Calculated properties

At the r2SCAN+rVV10 level, the (10-11) face of Bi3Te4 (bismuth telluride) (R-3m, rhombohedral) (Bi-terminated, with Te, Te, Bi and Te beneath) shows a surface energy of 0.40 J/m².
According to DFT (r2SCAN), a lead(II) zirconate(001) slab (Pbam, orthorhombic) (terminated by 2 O, with 2 Zr beneath, from the bulk band edges) has an ionization energy of 5.28 eV.
At the DFT (r2SCAN) level, an inverse Heusler Mn2RhGa(100) slab (F-43m, cubic) (MnGa-terminated, with MnRh beneath and, on the other side, MnRh-terminated, with MnGa beneath) shows a mean surface energy of 1.76 J/m² and a mean tensile surface stress averaged over directions of 2.8 N/m.
According to hybrid DFT (HSE06), N on O's site in Ga3O3(PO4) (R3m) (site 3a at 0 0 0.82) has a transition level above valence band (+1/0) of 1.09 eV, a transition level below conduction band (+1/0) of 4.34 eV, a transition level above valence band (0/-1) of 1.81 eV and a transition level below conduction band (0/-1) of 3.62 eV.
According to DFT (r2SCAN), paired Be-on-Mg and Mg-on-Be antisites in MgBe2Se3 (magnesium beryllium selenide) (Cc, monoclinic) (charge: 0) has an energy to exchange two nearby atoms of 0.07 eV.
At the r2SCAN+rVV10 with HSE06 band edges level, F on Se's site in SrCaTeSe (R3m) (in the growth that favours it most) shows a formation energy with Fermi level in mid gap of 0.35 eV.
According to PBE0, Ca on Ga's site next to a vacancy of Ga in β-Ga2O3 (C2/m) (remark: Ca_Ga–v_Ga(0) can rearrange into a lower defect; Ca_Ga–v_Ga can rearrange into a lower defect) has a transition level above valence band (0/-1) of 2.06 eV.
According to hybrid DFT (HSE06), the (001) face of BaAu2O4 (barium gold oxide) (I4_1/a, tetragonal) (terminated by half a layer of Au, with 2 O beneath, from the bulk band edges) has an ionization energy of 6.51 eV.
At the r2SCAN with HSE06 band edges level, a Se_Hg center in HgBeSe2 (mercury beryllium selenide) (I-42d, tetragonal) (in the growth limit that most favours this defect) (remark: further charges may be stable) shows a formation energy with Fermi level in mid gap of 1.34 eV.
At the r2SCAN+rVV10 level, CrSCl (Pmmn) shows a layer net moment of 3 μB per formula unit, a layer thickness between outermost nuclei of 5.32 Å, a layer strain when freed of -0.3 %, a layer spacing in the crystal of 7.31 Å and a shortest contact between layers of 3.57 Å.
According to DD-RSH-CAM, a Si_As center in Hg2(AsO4)F (C2/c, monoclinic) (remark: further charges may be stable) has a transition level above valence band (0/-1) of 1.56 eV and a transition level below conduction band (0/-1) of 2.19 eV.
At the r2SCAN with HSE06 band edges level, Co on Cu's site in BaCu4S3 (Cmcm) (site 8f at 0 0.5 0.13) (remark: The perfect crystal gains by a distortion that a defect or a carrier set off in another calculation, so it is probably unstable at 0 K, and these numbers are for the undistorted form) shows a unpaired electrons (charge +1) of 3 and a unpaired electrons (charge 0) of 2.